Task: estimate the SCAN result for NiRu7 (P-6m2).
Answer: calculated band gap 0.00 eV

Task: estimate the r2SCAN meta-GGA result for Ba2FeF6 (I4/mmm).
Answer: largest single-site spin moment (m_max) 3.689 μ_B
Experimentally, it has an ordered moment of 3.46 μB (for Fe, 4.2 K).

Q: What does HSE06 hybrid DFT give for bismuth selenide (P31c, trigonal) (under biaxial strain of +1% in the (10-10) plane) (remark: doubtful)?
A: The harmonic mean of the directional hole effective masses is 0.518 m0.
In experiments on unstrained Bi2Se3 (R-3m), the hole mass is 0.125 m_e.

Task: estimate the PET-OMAD-S (machine-learned potential) result for CGe2MoWY2 (Cm, monoclinic) (-1.5% uniaxial deformation along [001]).
Answer: cell volume per atom 17.6 Å³ per atom

Q: What does HSE06 hybrid DFT give for Ba2Na2O2S4U (P-1, triclinic) (remark: doubtful)?
A: The electron effective mass m* is 3.76 m0.

Q: What does HISS give for N4Ti3V2 (C2/m, monoclinic) (pressurized to 16 GPa)?
A: The calculated band gap is 0.00 eV.

Task: estimate the LAK result for Cd2Ge3O8 (C2/m, monoclinic) (-2.4% uniaxial deformation along [100]).
Answer: calculated band gap 2.68 eV

Task: estimate the Stillinger-Weber (force field) result for Cd3Hg2Se6Zn (P3m1, trigonal) (in the Cd3Hg2ZnS6 lattice).
Answer: arithmetic mean of the Voigt and Reuss shear moduli 28.50 GPa, isotropic Young's modulus in the Voigt–Reuss–Hill (VRH) scheme 76.25 GPa, single-crystal elastic constant C11 114.4 GPa, single-crystal elastic constant C12 57.66 GPa, single-crystal elastic constant C13 57.88 GPa and single-crystal elastic constant C33 129.3 GPa